Computed values

formula & symmetry & system & method & remark & result \\
\hline
reaction Ru(acac)2(CO)2* → Ru(acac)(CO)2* + acac* on Ru/Si-terminated CsCl-type RuSi(110) & - & acac: acetylacetonate & rev-vdW-DF2 & this method puts whole depositions too far uphill & surface reaction energy ΔE, each adsorbate in its own cell -1.67 eV \\
aqueous SiH$_2$(OH)-Ge(SiH$_3$)$_3$ + F⁻ reaction (Si–Ge cleavage, SiGe cluster model) & - & 3 additional explicit H₂O, etchant at 1 mol L⁻¹, associative reaction path & B3LYP-D4/C-PCM & this method missed its lab check; ωB97M-V's barriers for Ge and SiGe are far above those from measured etch rates & ΔG(lower → upper point) at T = 25 °C using the barrier-determining pair from ωB97M-V 72.3 kJ mol⁻¹ \\
nitrogen-on-oxygen substitutional defect in amorphous indium-gallium-zinc oxide (In:Ga:Zn molar ratio of 2:1:2) & - & O site originally coordinated by Zn (2.01 Å) and three In (2.08, 2.19 and 2.24 Å) & HSE06 hybrid DFT & a learned potential made the glass; not checked against measurements, and a related check on crystals missed; the RPA puts such levels lower in energy; one site in one model & E$_c$ − ε(1+/1-) 0.67 eV \\
Pca2_1 Hf$_{0.5}$Zr$_{0.5}$O$_2$:V with 12.5% V and 3.12% charge-compensating vacancies, both on the cation sublattice & - & σ = 0, Zr$_{14}$Hf$_{13}$V$_4$O$_{64}$ SQS (one configuration), lowest path found for P reversal of 32 f.u., no constraint on the path & r2SCAN+rVV10 & not checked against measurements & polarization switching barrier 33.7 meV per formula unit \\
gas-phase reaction Al(N(CH3)2)F2 → Al(CH3N)F2 + CH3 & - & - & a collision-limit estimate on PBE0-D3(BJ) with Lindemann falloff & not checked against measurements & common logarithm of an upper bound to k in s⁻¹ at 300 °C, N$_2$ bath gas at 100 Pa -13.3 \\
β-Si$_3$N$_4$ & - & $\mathrm{C_{Si}}$, charge 0, atom: N with 1 C at 1.52 Å and 2 Si at 1.76 to 1.77 Å, 1.5 Å from the defect & r2SCAN meta-GGA & - & ground-state q$_{Bader}$(N) -1.82 e; Bader charge difference Δq of N (defective minus pristine crystal) 0.49 e \\
cubic GaSb & F$\bar{4}$3m & 30-degree Shockley partial, Burgers vector 1/6⟨112⟩, line along ⟨110⟩, glide plane (111), core structure: Ga core: glide set, with its core atoms paired along the line; Sb core: glide set, unreconstructed, dipole array with cores 21 Å apart & HSE06 on r2SCAN geometries & not checked against measurements; the cell has little or no gap, so it may not be converged & total energy per unit length of dislocation line, E$_{core}$ + E$_{el}$ + E$_{SF}$, Ga/Sb core average 0.376 eV/Å \\
wurtzite GaN alloyed with Y at 8.33% of the cation sites & - & (0001) film with ε$_{xx}$ = ε$_{yy}$ = +2% in the film plane, one Ga$_{44}$Y$_4$N$_{48}$ SQS supercell, all dipoles reversed together via the layered hexagonal structure & GGA-PBEsol & - & spontaneous polarization P$_s$ (half the switched charge along c) 118.8 μC/cm2 \\
splitting of surface-bound CH$_2$NH into surface-bound CH$_2$N and one hydrogen adatom on the (001) face of beta-Mo$_2$N terminated by molybdenum and nitrogen & - & - & optB88-vdW//rev-vdW-DF2 & the same calculation in rev-vdW-DF2 missed its lab check & activation energy from the adsorbed reactant 1.26 eV; energy of the activated complex relative to the reactant in the gas phase -1.19 eV \\
reduced-density amorphous InGaZnO$_4$ (ρ = 5.24 g cm⁻³) & - & In atom (with a share of the trapped electrons; neighbours O at 2.08, 2.15 and 2.33 Å; nearest metal Zn at 2.64 Å; 1.46 Å from the defect) at an O vacancy holding one H (charge -1; as H on metal; the missing O was bonded to 1 In, 1 Ga and 1 Zn; nearest metals In at 1.5 Å, Ga at 1.7 Å, Zn at 1.9 Å, Zn at 3.4 Å and Zn at 3.4 Å) & r2SCAN meta-GGA & such values missed their lab check, which had only other elements; a learned potential made the glass; metals trap two of the electrons, and in HSE06 such forms are almost never as stable as charge +1; the sign means little, as η is near 1 & C_Q(¹¹⁵In) 371 MHz; quadrupolar asymmetry 0.99 \\
β-Ga$_2$O$_3$ & C2/m & $\mathrm{W_{Ga}}$, charge +2, spin 1/2, on the Ga site with 6 O at a mean 2.00 Å, about Cs symmetry, nucleus: O with 2 Ga at 1.89 to 2.04 Å and 1 W at 1.93 Å, 1.93 Å from the atom with the most spin, mean of 2 alike & DD-PBE0 on HSE06 geometries & the sign means little, as η is near 1 & electric quadrupole interaction constant eQV_zz/h of O-17 2.43 MHz \\
alpha-quartz GeO$_2$ & - & $\mathrm{H_{i}}$ & HSE06 hybrid DFT & - & r$_{min}$(H–O), charge state q = +1 1.00 angstrom; r$_{min}$(H–Ge), charge state q = -1 1.53 angstrom \\
wurtzite AlN alloyed with Gd at 33.3% of the cation sites & - & (0001) growth plane, -3% biaxial strain, disorder represented by a single quasi-random Al$_{32}$Gd$_{16}$N$_{48}$ supercell & r2SCAN+rVV10 & - & mean Al charge state from Bader partitioning, positive for electron loss 2.48 e; mean Gd charge state from Bader partitioning, positive for electron loss 1.84 e; mean N charge state from Bader partitioning, positive for electron loss -2.27 e \\
ZrCp(NMe2)3 adsorbed on bare Ti(0001) & - & coverage 0.84 per nm², intact & r2SCAN+rVV10 & the slab's magnetism is unchecked; the slab's magnetism is probably much exaggerated; at best metastable, as a reacted form is lower in r2SCAN+rVV10 & shortest interfacial C-Ti bond, adsorbate C to substrate Ti 2.08 angstrom; largest change in carbon-carbon bond length on adsorption 0.135 angstrom; largest adsorption-induced change in Zr-C bond length 0.096 angstrom; largest adsorption-induced change in C-H bond length 0.027 angstrom \\
an adatom of Bi on free-standing monolayer 1T-ZrS2 & - & - & dielectric-dependent range-separated hybrid r2SCAN & such values missed their lab check & ε(2+/1+) − E$_v$ 1.47 eV; E$_c$ − ε(2+/1+) 1.39 eV; ε(+2/+1) vs. vacuum -6.04 eV; ε(1+/0) − E$_v$ 1.87 eV; E$_c$ − ε(1+/0) 0.99 eV; ε(+1/0) vs. vacuum -5.64 eV \\
H_i in a-Ga-Zn-O (Ga:Zn = 5:1) & - & charge state 0, H bonded to Ga (2.02 Å), closest O 1.88 Å away from H & r2SCAN meta-GGA & a learned potential made the glass & Bader net charge on hydrogen -0.03 e \\